| crystal | symmetry | functional | V/N [Å³ per atom] |
|---|---|---|---|
| barium hexafluorotitanate (BaTiF6) | Fm-3m | r²SCAN+U+rVV10 | 22.1 |
| Ti3GeO8 | C222 | r2SCAN | 11.2 |